Computed values

formula; space group; case; functional; volume per atom [Å³ per atom]
Cu4Ag2Al9; No. 12; -0.75% uniaxial strain along [010]; CHGNet 0.3.0 (machine-learned potential); 15.2